Computed values

When CaGeSr [No. 62] (temperature: 300) is calculated with r²SCAN, the lattice thermal conductivity κ<sub>L</sub> in the c direction at 300 K from the phonon BTE with the r2SCAN functional is 1.85 W/(m K).